Compound & Symmetry & System & Theory & Density of states within about 0.2 eV of the Fermi level [states/eV per atom] & Spin polarisation near the Fermi level [%] & Largest spin moment on one atom [μB] & Energy relative to the unstrained cell [meV/atom] & Mean in-plane stress, positive in tension [GPa] \\
\hline
MoCs2Br5I & #107 & (001) biaxial strain, ε = -2.25% & PBEsol & 0.631 & 100 & 1.641 & 1.922 & -0.409 \\